First-principles data

* Zn₄AgLa₅ [P4/mmm]: PET-OMat-S (machine-learned potential) elastic modulus C44 29.85 GPa, VRH Poisson's ratio 0.311, longitudinal acoustic velocity (polycrystalline average) 3.258 km/s, polycrystalline transverse sound velocity 1.707 km/s, θD from elastic constants 189.8 K